DFT results

Formula  Symmetry  Case  Functional  Ionization potential (IP) [eV]
calcium tantalum oxynitride (CaTaO2N)  Pmc2_1, #26  (110) surface, O termination above Ta, O and Ca2ON, from the bulk band edges  r²SCAN  5.42